Computed values

vdW-DF2 predicts that a methanol molecule adsorbed on the clean (110) surface of IrO2 (not dissociated, surface concentration 0.83E14 cm-2) (remark: the thin slab distorts) has a shortest adsorbate–surface O–Ir distance of 2.16 angstrom.
DD-PBE0 on HSE06 geometries gives the La–Nb complex (La_{Hf}–Nb_{Hf}) in baddeleyite-type hafnium oxide (charge -1, spin 1/2, about C1 symmetry, nucleus: Hf with 7 O at 2.04 to 2.25 Å, 3.51 Å from the atom with the most spin) a net spin within the atom's Voronoi cell of 0.001 electrons.
DD-RSH-CAM gives Nb incorporated on the Ga sublattice in GaAl7N8 [Cm] (atomically ordered alloy) an emission bandwidth at 300 K for hole capture by a center of charge +1 of 0.66 eV.
DFT-r2SCAN predicts that the 12 non-hydroxyl O atoms (those within 4 Å of the defect) at interstitial H (charge +1; as a hydroxyl; nearest metals Ga at 2.5 Å, Ga at 2.5 Å, Ga at 2.6 Å, Ga at 2.8 Å and Ga at 2.8 Å) in amorphous Ga2O3 (remark: not checked against measurements; a learned potential made the glass; without the cell's charged background, about 0.2 eV higher per unit of positive charge) has a mean initial-state chemical shift in O 1s binding energy with respect to the same sites in the defect-free host of 0.06 eV.
LAK on r2SCAN+rVV10 geometries gives 2H-MoSe2 (space group P63/mmc) with V replacing 4.17% of the Mo atoms (6.7×10²⁰ cm⁻³) (bulk layered structure, periodically repeated neutral impurities, r2SCAN+rVV10 lattice of the pure host, spin-orbit coupling not included) (remark: the same calculation in HSE06 missed its lab check; the sampled k-points may miss some valleys) an optical mass of the pristine host at the same hole density with compensating jellium of 0.993 m₀ and an unscreened plasma energy E_p of the host crystal with the same hole density compensated by jellium instead of dopant ions of 0.967 eV.
LC-ωPBE-D3(BJ)/SMD//B3LYP-D4 predicts that the aqueous oxidation of the Si-Si bond of SiF3-SiH2F (a cluster model of silicon) by H2O2 (3 further explicit waters, etchant at 1 mol/L, multistep oxidation) (remark: this method missed its lab check) has a Gibbs energy of activation at 25 °C taken as the largest increase from the reactants or any preceding minimum of 59.5 kJ mol⁻¹ and a log10 k (Eyring, per bond, k in s⁻¹, 25 °C, 1 M etchant) of 2.4.
RPBE on rescaled rev-vdW-DF2 geometries gives H_Pt in Pt(111) (site depth 4.6 Å) (vacancy formation included, H at the side of the vacancy) (remark: the same calculation in rev-vdW-DF2 missed its lab check on pure metals) a replacement energy of Pt by H, with ½ H2(g) as the H source and solid Pt as the Pt reservoir of 0.52 eV.
TASK gives Ga vacancy near the interface of coherently strained In0.5Ga0.5As on InP(001) (5.2-Å depth into In0.5Ga0.5As relative to interface 1, bonded to 4 As atoms) (remark: one site in one model; a broken-symmetry spin state; the same calculation in HSE06 missed its lab check) an effective correlation energy U (negative for negative-U behavior), charge state -2 of 0.35 eV.
CCSD(T)//ωB97X-D3(BJ) gives gaseous c-C4H3F5 (name: 1,1,2,2,3-pentafluorocyclobutane) (remark: not checked against measurements; the ion is at best metastable) an adiabatic electron affinity with substantial bond lengthening in the anion of -0.46 eV and a VDE (pronounced bond lengthening in the anion) of 2.66 eV.
RPBE gives diffusion of W-site Mn via W vacancies in W (tungsten) [Im-3m] (path: the lowest for long-range travel) a migration energy of 1.61 eV.
r2SCAN+rVV10 predicts that Hf0.5Zr0.5O2 in the antipolar Pbca structure with a cation-site Sn doping level of 6.25% (-2% biaxial strain relative to the polar phase's (111) plane, lowest-energy orientation for this phase, one Hf15Zr15Sn2O64 SQS cell) has an average QTAIM atomic charge of Sn of 2.62 e, an average QTAIM atomic charge of Hf of 2.73 e, an average QTAIM atomic charge of Zr of 2.69 e and an average QTAIM atomic charge of O of -1.35 e.
r2SCAN+rVV10 predicts that the band of the Si-N stretch of NH2 bonded to Si (2 modes per cell) at the reacting site before the step N-H* + SiMe3(NMe2) → N-SiMe3* + HNMe2 on β-Si3N4(10-10) with 4.5 NH2 and 4.5 NH per nm² (1.3 nm² cell) (remark: such values missed their lab check in r2SCAN+rVV10) has an intensity-weighted mean harmonic frequency of 841 cm-1 and a harmonic vibrational frequency upon H-to-D isotopic substitution of 806 cm-1.